First-principles data

Compound	Space group	Method	Density of states within about 0.4 eV of the Fermi energy [states/eV per atom]	Spin polarisation of the electronic states near the Fermi level [%]	Maximum site-projected spin moment [μB]
Fe2CoNiB2	Cm	SCAN	0.512	-54.67	2.561